Compound, Case, Functional, Remark, Result
V_Ge near the GeO2/Ge(001) interface, "0.9 Å into the Ge from interface 1, at a site bonded to 2 Ge + 2 O", HSE06, one site in one model; includes a wider rearrangement of the stack; the carrier is trapped on other atoms nearby; not converged with the cell's size; this method missed its lab check, U_eff (q = -2) 0.57 eV
O at an interstitial site near the interface between (1-100)-oriented 4H-SiC and its SiO2 overlayer, "5.5 Å into 4H-SiC from interface 2, configuration with 1 C + 1 Si neighbours in the 0 state and 4 Si neighbours in the -2 state", HSE06, one site in one model; its depth differs with its charge; this method missed its lab check, U_eff (q = -1) -1.86 eV
interstitial H near the Ge(001)/SiO2 interface, "host a-SiO2, depth from interface 2: 2.4 Å, bonded neighbors: 1 O at q = +1, 1 H at q = -1", HSE06, one site in one model; the defect moves or rebonds away from this site; its depth differs with its charge; this method missed its lab check, U_eff (q = 0) -1.07 eV
vacant O site near the interface of orthorhombic-phase Hf0.5Zr0.5O2(100) on amorphous Al2O3, "interface 2, depth 0.1 Å into a-Al2O3, CN(Al) = 2, CN(Hf) = 1, CN(Zr) = 1", HSE06, one site in one model; a lower structure may be missing; this method missed its lab check, U_eff (q = +1) -0.35 eV